Calculated properties

Q: What does HSEsol give for the (100) surface plane of Sr2As (space group #139) (thickness t = 9.5 Å) (remark: doubtful: it includes the strain energy of another functional's geometry)?
A: The surface energy is 0.4 J/m².

Task: estimate the r2SCAN+D3(BJ)-ATM result for the (010) surface plane of Cd5S3SeTe (space group #44) (thickness t = 6.4 Å) (remark: doubtful: it includes the strain energy of another functional's geometry).
Answer: surface energy 0.5 J/m²

Task: estimate the DFT-PBEsol result for the (100) surface of TaFePt2 (space group I4/mmm) (3.8 Å film).
Answer: surface energy 2.8 J/m²

Task: estimate the hybrid DFT (HSE06) result for the (11-20) surface plane of Co2AgAl (space group #187) (thickness t = 8.0 Å) (remark: doubtful: it includes the strain energy of another functional's geometry).
Answer: surface energy 1.4 J/m²

Q: What does HSE03 give for the (100) surface plane of CsK2AsO4 (space group #121) (thickness t = 6.4 Å) (remark: doubtful: it includes the strain energy of another functional's geometry)?
A: The surface energy is 0.3 J/m².

Q: What does DFT (r2SCAN) give for the (010) surface plane of CrGa2Sb2 (space group #72) (thickness t = 5.8 Å)?
A: The surface energy is 0.3 J/m².

Q: What does PET-OMat-S (machine-learned potential) give for the (010) surface of Sc3RhCo2Ge3 (space group Amm2) (22.1 Å film)?
A: The surface energy is 1.8 J/m².

Q: What does DFT-PBEsol give for the (11-20) surface of Cs5CuBi2 (space group R-3m) (9.7 Å film)?
A: The surface energy is 0.3 J/m².

Task: estimate the hybrid DFT (HSE06) result for the (100) surface plane of Cs2CuAuCl2Br4 (space group #139) (thickness t = 14.9 Å).
Answer: surface energy 0.1 J/m²

Q: What does DFT (r2SCAN) give for the (010) surface plane of Ba3Mg2As4 (space group #12) (thickness t = 6.8 Å)?
A: The surface energy is 0.8 J/m².

Q: What does MACE-MPA-0 (machine-learned potential) give for the (100) surface plane of AgSn4Se5 (space group #87) (thickness t = 9.2 Å)?
A: The surface energy is 0.2 J/m².

Task: estimate the hybrid DFT (HSE06) result for the (100) surface plane of Mg3Pt7 (space group #12) (thickness t = 6.9 Å) (remark: doubtful: it includes the strain energy of another functional's geometry).
Answer: surface energy 1.5 J/m²

Task: estimate the DFT (r2SCAN) result for the (010) surface plane of Y6GeTe3Se2 (space group #12) (thickness t = 18.6 Å).
Answer: surface energy 0.8 J/m²

Q: What does PET-OMAD-S (machine-learned potential) give for the (100) surface plane of TaWAu (space group #129) (thickness t = 8.2 Å)?
A: The surface energy is 2.7 J/m².

Q: What does DFT-PBEsol give for the (110) surface plane of HfNiGe (space group #216) (thickness t = 10.2 Å)?
A: The surface energy is 2.4 J/m².

Task: estimate the hybrid DFT (HSE06) result for the (100) surface plane of Ti5Te (space group #65) (thickness t = 6.0 Å) (remark: doubtful: it includes the strain energy of another functional's geometry).
Answer: surface energy 1.6 J/m²

Q: What does HISS give for the (010) surface plane of Cd2Hg3S3Se2 (space group #44) (thickness t = 8.5 Å) (remark: doubtful: it includes the strain energy of another functional's geometry)?
A: The surface energy is 0.3 J/m².

Q: What does vdW-DF3-opt2 give for the (100) surface of CdZn2S3 (space group Imm2) (9.7 Å film) (remark: doubtful: it includes the strain energy of another functional's geometry)?
A: The surface energy is 0.6 J/m².

Task: estimate the DFT (LDA) result for the (110) surface plane of Ti2VSn (space group #123) (thickness t = 7.0 Å) (remark: doubtful: it includes the strain energy of another functional's geometry).
Answer: surface energy 1.9 J/m²

Q: What does MACE-MPA-0 (machine-learned potential) give for the (001) surface plane of MgCu4P2 (space group #136) (thickness t = 9.3 Å)?
A: The surface energy is 0.8 J/m².

Task: estimate the r2SCAN+SOC result for the (001) surface plane of SrPtIn (space group #198) (thickness t = 14.0 Å) (remark: doubtful: it includes the strain energy of another functional's geometry).
Answer: surface energy 0.8 J/m²

Task: estimate the MACE-MPA-0 (machine-learned potential) result for the (001) surface of Bi2SO6 (space group C2/c) (3.9 Å film).
Answer: surface energy 0.4 J/m²

Task: estimate the hybrid DFT (HSE06) result for the (10-10) surface of Hf2TlC (space group P63/mmc) (8.6 Å film) (remark: doubtful: it includes the strain energy of another functional's geometry).
Answer: surface energy 2.4 J/m²

Task: estimate the Stillinger-Weber (force field) result for the (100) surface plane of CdZn2SSe2 (space group #119) (thickness t = 10.0 Å).
Answer: surface energy 0.9 J/m²

Q: What does DFT-PBEsol give for the (110) surface plane of ordered Mg0.5Zn0.5La (space group #225) (thickness t = 5.4 Å)?
A: The surface energy is 0.9 J/m².

Task: estimate the DFT (r2SCAN) result for the (100) surface plane of BaAgSeF (space group #129) (thickness t = 4.3 Å).
Answer: surface energy 0.6 J/m²

Q: What does DFT (r2SCAN) give for the (010) surface plane of CdZn3S3Se (space group #8) (thickness t = 5.9 Å)?
A: The surface energy is 0.5 J/m².

Q: What does DFT-PBEsol give for the (100) surface plane of Rb2NaMnF6 (space group #139) (thickness t = 8.8 Å)?
A: The surface energy is 0.4 J/m².

Q: What does r2SCAN+D3(BJ) give for the (100) surface plane of Ra2GeO4 (space group #139) (thickness t = 10.1 Å)?
A: The surface energy is 1.1 J/m².

Q: What does SCAN+rVV10 give for the (001) surface plane of YbBr2 (space group #58) (thickness t = 10.6 Å)?
A: The surface energy is 0.5 J/m².

Q: What does MACE-MPA-0 (machine-learned potential) give for the (11-20) surface plane of Hf3RhS6 (space group #148) (thickness t = 9.1 Å)?
A: The surface energy is 0.6 J/m².

Task: estimate the DFT-PBEsol result for the (100) surface plane of TiW3N4 (space group #44) (thickness t = 4.3 Å).
Answer: surface energy 2.9 J/m²